DFT results

In3PdCa3Ge2 (No. 157), Al-on-Ge substitution (AlGe), site fraction 1/6; HSE06; electronic DOS in a window of about ±0.4 eV centered on the Fermi energy: 0.315 states/eV per atom
MoHf2SnS8 (No. 12); r2SCAN-L; electronic DOS in a window of about ±0.4 eV centered on the Fermi energy: 0.402 states/eV per atom
CuIr3 (No. 123), Rh-on-Ir substitution (RhIr) (next to 12 Ir), dopant: Rh, 4.17%; PBEsol; electronic DOS in a window of about ±0.4 eV centered on the Fermi energy: 0.816 states/eV per atom
Ir2CuZn (P4mm), neutral Cu vacancy, 32-atom cell; PBEsol; electronic DOS in a window of about ±0.4 eV centered on the Fermi energy: 0.730 states/eV per atom
SnGe4Si9 (No. 160), neutral Ge vacancy (VGe) (next to 1 Ge and 3 Si), 42-atom simulation cell; r²SCAN; electronic DOS in a window of about ±0.4 eV centered on the Fermi energy: 0.141 states/eV per atom
Ti4SiC2As (No. 187), neutral Si vacancy (VSi), 32-atom simulation cell; PBEsol; electronic DOS in a window of about ±0.4 eV centered on the Fermi energy: 0.549 states/eV per atom
Al9Y2La (No. 12), neutral Al vacancy (VAl) (site 1 of 3), 36-atom simulation cell; r²SCAN; electronic DOS in a window of about ±0.4 eV centered on the Fermi energy: 0.473 states/eV per atom
V2Ru (P-3m1), neutral V vacancy (next to 5 Ru and 9 V), 36-atom cell; HSE03 (remark: doubtful: the average over energy may be far from the value at the Fermi level itself, and can even change the other way); electronic DOS in a window of about ±0.4 eV centered on the Fermi energy: 0.533 states/eV per atom